BaYB₁₂ (space group #225)
functional: r2SCAN
ħω_p: 4.04 eV
root-mean-square Fermi velocity: 9.42 ×10⁵ m/s
resistivity–mean free path product (ρλ): 28.7 ×10⁻¹⁶ Ω m²

Ba₂LuCrO₆ (space group #225)
functional: r2SCAN+U
Ba 5p orbital occupancy per atom: 5.9
barium 5p band centre (filled states only, valence band top at zero): -10.80 eV
Lu 5d orbital occupancy per atom: 1.4
lutetium 5d band centre (filled states only, valence band top at zero): -2.97 eV
Lu 4f orbital occupancy per atom: 14
lutetium 4f band centre (filled states only, valence band top at zero): -2.21 eV

AgAuGa2S4 (space group I-4)
functional: r2SCAN shifted to the HSE06 gap
ordinary-ray index of refraction at a wavelength of 589 nm: 2.92
refractive index n in the crystallographic c direction at λ = 589 nm: 2.73

KCaAsO₄ (space group #63)
functional: r2SCAN
calculated smallest valence-to-conduction band separation at the same k-point: 4.60 eV

(CH₃NH₃)₂AgRuCl₆ (space group #2)
functional: r2SCAN+rVV10
convex hull distance ΔE_hull: 34 meV atom⁻¹
cohesive energy: 3.52 eV atom⁻¹
density ρ: 2.78 g/cc

Co(N₂H₅)₂(SO₄)₂ (space group #2)
functional: r2SCAN+U+rVV10
avg. Bader vol. (Co): 9.4 Å^3
avg. Bader vol. (N): 11.0 Å^3
avg. Bader vol. (H): 2.5 Å^3
avg. Bader vol. (S): 3.6 Å^3
avg. Bader vol. (O): 15.3 Å^3

K6NbAs4 (space group P63mc)
functional: r2SCAN+rVV10
saturation magnetic polarisation Js: 0.031 T
spin polarization of the density of states at the Fermi level: -99 %

Sr₂Ge₃ (space group #63)
functional: r2SCAN
free-carrier plasma energy without interband screening: 3.31 eV
lowest principal unscreened plasma frequency: 1.96 eV
energy of the lowest plasmon mode: 12.67 eV
plasmonic figure of merit −ε′/ε″ at 633 nm: 0.09
solar absorptance of an opaque sample: 53 %
fraction of daylight transmitted by a 10-nm-thick film: 43 %

ZrTiGe (space group #189)
functional: r2SCAN
Ge 4p orbital occupancy per atom: 3.2
centre of gravity of the occupied Ge 4p states with respect to the Fermi energy: -2.75 eV

Rb₂Mn₂US₆ (space group #12)
functional: r2SCAN+rVV10
Rb 4p orbital occupancy per atom: 6.0
centre of gravity of the occupied Rb 4p states with respect to the Fermi energy: -11.48 eV
Mn 3d orbital occupancy per atom: 5.2
centre of gravity of the occupied Mn 3d states with respect to the Fermi energy: -3.33 eV
U 6d orbital occupancy per atom: 2.6
U 5f orbital occupancy per atom: 2.8

Sc₂AuGa (space group #123)
functional: r2SCAN
Vzz(Sc): -1.37 ×10²¹ V/m²
EFG asymmetry parameter η at the Sc site: 0.82
magnitude of the Sc quadrupole coupling constant: 7.27 MHz
max. NQR freq. (Sc): 1.44 MHz
Vzz(Ga): 0.51 ×10²¹ V/m²
EFG asymmetry parameter η at the Ga site: 0.00

CaLaPtSi₃ (space group #69)
functional: r2SCAN
single-crystal elastic constant C11: 228 GPa
single-crystal elastic constant C12: 36.9 GPa
single-crystal elastic constant C13: 72.4 GPa
single-crystal elastic constant C22: 136 GPa
single-crystal elastic constant C23: 41.7 GPa
single-crystal elastic constant C33: 216 GPa